Computed values

Q: What does r²SCAN give for CoNi4Zn (No. 123)?
A: The states at the Fermi level is 0.77 per eV per atom.